Computed values

## Ba3CdCo2O6 [C2], temperature: 500, grain: 50
r2SCAN+U results
remark: without scattering by spins
maximum directional κ_L at 500 K from the r2SCAN+U phonon Boltzmann transport equation: 1.34 W/m·K
directionally averaged isotopically pure lattice thermal conductivity κ_lat at 500 K from the Boltzmann transport equation with r²SCAN+U: 1.16 W/m·K
r2SCAN+U phonon thermal conductivity in the a direction at 500 K from Boltzmann transport theory: 1.20 W/m·K
lattice contribution to the thermal conductivity along b at 500 K (Peierls–Boltzmann equation, r2SCAN with a Hubbard U correction): 0.98 W/m·K
κ_L along c at 500 K (r2SCAN+U, phonon BTE): 1.31 W/m·K